Simulation summary

Within PBEsol, cubic Mg$_{2}$Sn (external pressure of 3 GPa) is found to have a unit cell dimension a of 6.611 angstrom, a ρ of 3.846 g/cc, an average nearest-neighbor distance of 2.863 angstrom, a minimum first-shell coordination distance d$_{min}$ of Sn of 2.863 angstrom, a maximum distance from Sn to its first-shell neighbors of 2.863 angstrom and a volumetric change of -5.882 %. In experiments on Mg2Sn (Fm-3m) at ambient pressure, the density is 3.53 g/cm³ (298 K). In experiments on Mg2Sn (cF12, Fm-3m) at ambient pressure, a = 6.76 Å.